Simulation summary

[r²SCAN] BiSc5Se4 [#71], (105) surface: surface energy per unit area = 0.46 J m⁻²
[r²SCAN] ScMgZn2 [Fm-3m]: magnetization M = 0.00 μB/atom
[Boltzmann equation in PET-MAD, on a structure that the potential relaxed and DFT didn't] Cu2Se4SiZn [#121], temperature: 300: MLIP-BTE fraction of phonon thermal conductivity arising from intermode tunneling at 300 K = 2.36 %, relative weight of the four-phonon channel in the scattering of phonons that carry heat, from MLIP-based Boltzmann transport at 300 K = 14.6 %, κ-weighted median phonon MFP (MLIP, BTE, 300 K) = 146.0 nm
[r2SCAN+U] F6LiU [#148] (remark: the magnetic order is undecided): magnetization M = 0.12 μB/atom
[r²SCAN] As2CaSi7 [#115]: crystallographic density Dx = 3.05 g cm⁻³, signed distance to the hull of all other phases (positive above) = 106 meV atom⁻¹, cohesive energy Ec = 4.26 eV atom⁻¹
[Boltzmann equation in PET-OMat, on a structure that the potential relaxed and DFT didn't] MgNiO2 [#166], temperature: 300 (remark: without scattering by spins): MLIP-BTE ⟨κ_lat⟩ at 300 K = 19.93 W m⁻¹ K⁻¹, MLIP-BTE lattice thermal conductivity κL in the best-conducting direction at 300 K = 21.20 W m⁻¹ K⁻¹, MLIP-BTE phonon thermal conductivity at 300 K, minimised over all directions = 17.40 W m⁻¹ K⁻¹, highest-to-lowest directional ratio of lattice thermal conductivity κl at 300 K obtained by solving the BTE with a machine learning potential (MLP) = 1.22, directionally averaged lattice thermal conductivity κL of the isotopically pure crystal at 300 K from the phonon BTE with an ML potential = 20.90 W m⁻¹ K⁻¹, MLIP lattice thermal conductivity in the a direction at 300 K from the phonon BTE = 21.20 W m⁻¹ K⁻¹
[r²SCAN] CoRhSi4 [#141]: ΔHf = -0.45 eV atom⁻¹
[r2SCAN+rVV10] Mo2O11V2 [#166]: crystallographic density Dx = 3.80 g cm⁻³, signed distance to the hull of all other phases (positive above) = 117 meV atom⁻¹, cohesive energy Ec = 5.72 eV atom⁻¹